β-gallium sesquioxide (C2/m), (Li(Ga) + Ti(Ga)) complex, charge -1, on the Ga site with 6 O at 1.94 to 2.07 Å, atom: Li with 6 O at 1.96 to 2.33 Å, part of the defect
functional: r2SCAN meta-GGA
ground-state q_Bader(Li): 0.87 e

the reaction Rh(C2H4)2* → Rh(C2H4)* + C2H4* on Al/Rh-terminated RhAl(110) precovered with 5.9 AlCl per nm², 1.01 nm² cell
functional: optB88-vdW//rev-vdW-DF2
remark: the same calculation in rev-vdW-DF2 missed its lab check on clean surfaces' barriers; the barrier may be too high, as the path starts above the reactants' lowest state; the layer rearranges into a higher form than its reference, and a lower one may exist; the barrier may be too low, as DFT didn't follow the whole path
activation barrier relative to the adsorbed reactant: 2.62 eV
transition-state energy relative to that on the clean surface, both referenced to the gas phase: 1.13 eV

zinc-blende gallium monoarsenide (F-43m), (Ga(As) + Mg(Ga)) complex, charge -1, atom: As with 3 Ga at 2.43 to 2.44 Å and 1 Mg at 2.52 Å, 2.5 Å from the defect
functional: HSE06 ΔSCF on r2SCAN geometries
remark: such values missed their lab check; one k-point can split like atoms by about 0.3 eV
As 3d binding energy shift with respect to the pristine bulk: -0.55 eV

amorphous 2:3:1 indium-gallium-zinc oxide, O atom (bonded to 2 In and 1 Ga at 1.86 to 2.15 Å), no defects, quench #6
functional: HSE06 on r2SCAN geometries
remark: such values missed their lab check; a learned potential made the glass
¹⁷O quadrupole coupling constant (C_Q): 4.91 MHz

a-GeS2, one CO2 molecule
functional: r2SCAN+rVV10
remark: not checked against measurements; a learned potential made the glass; in some cells the barrier is only a lower bound for its path
5-cell median of the bottleneck energy on the easiest permeation path through the glass, relative to the permeant in vacuum: 0.28 eV
permeation activation energy EP including zero-point energy (highest point of the easiest path across the glass, gas-phase reference, 5-cell median): 0.30 eV

hydroxylated monoclinic HfO2(001) surface (7.6 bridging OH/nm²), C atom (in C11H24N3Zr; bonded to 3 H, N and Zr) of reacted ZrCp(NMe2)3 (turned into C11H24N3Zr (with H from the slab, on Hf and O)), surface coverage 0.95 nm⁻²
functional: r2SCAN on r2SCAN+rVV10 geometries
remark: other products may be lower
Bader atomic charge q(C) in the electronic ground state: 0.20 e
Bader charge of C with the core hole (hole charge included): -0.85 e
core-hole-induced increase in the adsorbate's Bader electron count (overestimates CT): 0.16

a shorted capacitor of wurtzite Al0.86B0.14N (0001) between Pt(111) electrodes, 8 cation planes thick, ordered alloy with zigzag chains of the rarer cation, fcc Pt strained to fit the film, abrupt single-domain model
functional: LDA on r2SCAN+rVV10 geometries
remark: the same calculation in HSE06 missed its lab check; an electrode reconstructed
EC − EF at the interface that the polarisation points away from: 3.44 eV
electron barrier Φe at the interface with positive bound polarization charge: 3.38 eV
hole Schottky barrier height with polarization pointing away from the interface: 1.12 eV
hole Schottky barrier height with polarization pointing toward the interface: 1.18 eV

W-doped cubic SrTiO3 (Pm-3m) with 12.5% of the Ti sites substituted (2.1×10²¹ cm⁻³), regularly spaced neutral dopants, constrained to the pristine r2SCAN cell, no SO coupling
functional: r2SCAN meta-GGA
remark: the same calculation in HSE06 missed its lab check
computed bandgap shift upon doping, measured between the host-like band edges: 0.053 eV

tetragonal SrTiO3 (I4/mcm), Tc on Ti's site, net spin 3 μB at charge 0 and 2 μB at charge -1
functional: r2SCAN meta-GGA
remark: one charge would lose its carrier to a band; depends on the cell's size; may include a distortion of the host itself; this method missed its lab check
transition level ε(−/0) measured from the VBM: 2.39 eV
transition level ε(−/0) measured down from the CBM: -0.08 eV

interstitial H in amorphous Ga-Zn oxide (Ga:Zn = 1:5), 150-atom sample no. 5
functional: r2SCAN + transition-state theory
remark: a learned potential made the glass; the activation energy is too high, to judge by measurements
log₁₀ D_eff (cm² s⁻¹) at 100 °C, accounting for trapping in charge state -1, with the Fermi level at the conduction-band minimum: -16.6

amorphous 3:1:1 indium-gallium-zinc oxide, O atom (neighbours In at 2.12 Å (which has 5 O), In at 2.21 Å (4 O), In at 2.23 Å (6 O), In at 2.24 Å (6 O); 2.43 Å from the defect) at an O vacancy with one H 3.0 Å away (charge 0; as H on metal; the missing O was bonded to 2 In, 1 Ga and 1 Zn; the metals nearest to the vacant site are In at 2.0 Å, In at 2.1 Å, In at 2.5 Å, Zn at 2.6 Å and Ga at 3.2 Å)
functional: LAK on r2SCAN geometries
remark: a learned potential made the glass; this form is never the stable one in HSE06
Ns↑ − Ns↓ in the atom's PAW sphere: 0.007 electrons
np↑ − np↓ within the atomic PAW sphere: 0.072 electrons

Ni3Al (trinickel aluminide) (Pm-3m), I diffusing interstitially, resting state: I_Al + kicked-out Al
functional: PBEsol + harmonic transition-state theory on rescaled r2SCAN geometries and vibrations
remark: not checked against measurements; run without spin, though r2SCAN would give the crystal moments; the lowest interstitial has a host atom off its site, which may take a high barrier to reach; in the undisturbed crystal it would dissolve less, bind to vacancies much more strongly and perhaps move faster; the small cell strains the interstitial, raising its energy; the small cell strains the saddle, raising its energy; one saddle of the network is mostly a move of host atoms, with an assumed prefactor; most of the impurity would be trapped at vacancies, so a measured diffusivity would be lower; reaching this path from the most stable site may cost more
log10 diffusivity (m²/s, T = 100 °C): -22.6
log10 diffusivity (m²/s, T = 400 °C): -16.2
log10 diffusivity (m²/s, T = 800 °C): -13.3
activation energy for diffusion from the Arrhenius slope at 400 °C: 1.05 eV
log₁₀[D₀/(m² s⁻¹)] at 400 °C: -8.4

amorphous Ga-Zn oxide (Ga:Zn = 2:1), Ga atom (bonded to 4 O; 3.50 Å from the defect) at interstitial H (charge -1; as a hydroxyl; nearest metals Ga at 2.5 Å, Zn at 2.5 Å, Zn at 2.5 Å, Ga at 3.0 Å and Ga at 3.0 Å)
functional: HSE06 on r2SCAN geometries
remark: such values missed their lab check; a learned potential made the glass; metals trap two of the electrons; includes a lasting rearrangement of the glass
⁷¹Ga quadrupolar coupling constant C_Q: -12.9 MHz

surface formed when 5.1 H atoms per nm² are added to clean Si(100) with p(2×2) dimer buckling, recoil ejection of H from the surface, PKA: outermost H with 1 H–Si bond to the surface, direction: outward normal, cell: 1.18 nm², temperature: 0 K
functional: PBEsol on r2SCAN geometries
remark: the same calculation in r2SCAN missed its lab check on differences between elements' cohesive energies
energy to remove a neutral H atom to infinity without relaxation: 3.51 eV

amorphous 10:1:1 indium-gallium-zinc oxide, O atom (neighbours Zn at 2.05 Å (which has 4 O), In at 2.21 Å (5 O), In at 2.22 Å (5 O), In at 2.27 Å (5 O); 1.64 Å from the defect) at an O vacancy (charge +2; the missing O was bonded to 2 In and 1 Zn; nearest metals Zn at 1.9 Å, In at 2.2 Å, In at 2.3 Å, In at 3.2 Å and In at 3.5 Å)
functional: HSE06 ΔSCF on r2SCAN geometries
remark: not checked against measurements; a learned potential made the glass; without the cell's charged background, about 0.2 eV higher per unit of positive charge
O 1s BE shift vs. mean O BE of the defect-free film: 0.60 eV

gas-phase dissociative electron attachment e⁻ + SnMe3(NHMe) → SnMe3⁻ + NHMe
functional: CCSD(T)//ωB97X-D3(BJ)
remark: not checked against measurements
thermochemical threshold at 0 K: 1.42 eV

bare Mo(110), ordered monolayer of the thiol C6H6S (R-SH → RS* + ½ H2, R = phenyl), 4.09 molecules per nm², 2 per cell
functional: rev-vdW-DF2
remark: not checked against measurements; a ring has leant over, and binds through its carbons
per-molecule reaction energy ΔEr (from the uncoated surface and gaseous reactant, ΔEr < 0 favorable): -2.82 eV
ΔE_rxn per unit area (vs uncoated surface + gas, negative if exothermic): -11.5 eV/nm²

gaseous Y(EtCp), name: (ethylcyclopentadienyl)yttrium
functional: G0W0@ωB97X-D3(BJ)//ωB97X-D3(BJ)
remark: not checked against measurements; a ground state's spin is unsure
electron binding energy of occupied level 1, numbered downward from the highest with degenerate levels taken together: 5.4 eV
electron binding energy of occupied level 2, numbered downward from the highest with degenerate levels taken together: 8.9 eV
electron binding energy of occupied level 3, numbered downward from the highest with degenerate levels taken together: 9.1 eV
electron binding energy of occupied level 4, numbered downward from the highest with degenerate levels taken together: 12.3 eV
electron binding energy of occupied level 5, numbered downward from the highest with degenerate levels taken together: 12.4 eV
electron binding energy of occupied level 6, numbered downward from the highest with degenerate levels taken together: 12.8 eV

rutile SnO2 (P42/mnm), Sc on Sn's site, charge 0, spin 1/2, about Cs symmetry, nucleus: Sc with 6 O at 2.02 to 2.26 Å, part of the defect, 2.26 Å from the atom with the most spin
functional: HSE06 hybrid DFT
remark: not checked against measurements
e²qQ/h of ⁴⁵Sc: -21.3 MHz
η_EFG: 0.09

clean (10-10) facet of GaN, ordered monolayer of the phosphonic acid C11H25O4P (R-PO(OH)2 → RPO3H* + H*, R = 11-hydroxyundecyl, H* on a surface anion), 2.43 molecules per square nanometre, with 2 in the computational cell
functional: optB88-vdW on rev-vdW-DF2 geometries
remark: this kind of calculation missed its lab check; such changes were mostly too negative; protons moved, so the layer isn't quite the equation's product
work function change upon coating (vacuum level shift, no band bending): 1.80 eV

Si2Cl6 adsorbed on Si-terminated CoSi2(111) precovered with 2.7 Me-amd per nm², 1.49 nm² cell, Me-amd: N,N'-dimethylacetamidinate
functional: r2SCAN+rVV10//rev-vdW-DF2
remark: the same calculation in rev-vdW-DF2 missed its lab check on clean surfaces; the layer has a lower arrangement that the search missed
Ead (negative = bound): -0.62 eV

amorphous Ga-Zn oxide (Ga:Zn = 5:1), O atom (neighbours Ga at 1.88 Å (which has 5 O), Ga at 1.90 Å (4 O), Ga at 1.98 Å (6 O), Zn at 2.48 Å (4 O); 2.59 Å from the defect) at interstitial H (charge -1; as H on metal; nearest metals Zn at 1.7 Å, Ga at 1.7 Å, Zn at 2.5 Å, Ga at 2.9 Å and Ga at 3.1 Å)
functional: r2SCAN ΔSCF
remark: not checked against measurements; a learned potential made the glass; usually not the lowest form at this charge; without the cell's charged background, about 0.2 eV higher per unit of positive charge
O 1s BE shift vs. mean O BE of the defect-free film: -1.08 eV

1L WS2 covered by amorphous HfO2, added Cl atom (bonded to 2 Hf at 2.44 to 2.74 Å with an angle of 94°; 1.0 Å into the amorphous HfO2 from the interface) at an O dangling bond (backed by two Hf) with Cl in place of the O (charge 0; 1.0 Å into the amorphous HfO2 from the interface) in a stack
functional: PBEsol ΔSCF on HSE06+D3(BJ) geometries
remark: atoms' shifts narrowly missed their lab check; one small model of the interface
Cl 2p3/2 core binding energy relative to EV of monolayer WS2, with one-line calibration to experiment: 197.60 eV

OH-terminated amorphous SiO2 (4.1 OH nm⁻²), reaction O-H* + O-Mg(EtCp)* → (O)2Mg* + EtCpH (later ligand exchange; following O-H* + Mg(EtCp)2 → O-Mg(EtCp)* + EtCpH; the grafted Mg is bonded to one O and one OH of the surface), calculated in a cell of 1.45 square nanometers
functional: rev-vdW-DF2//r2SCAN+rVV10
remark: r2SCAN+rVV10 missed its lab check on barriers; one patch of a glass that a learned potential made
ETS − EIS (activation barrier from the start of the path): 0.49 eV
back-reaction barrier from the surface-bound products: 0.44 eV
overall barrier Eb (biggest climb from any state to a downstream state, up to and including desorption): 1.96 eV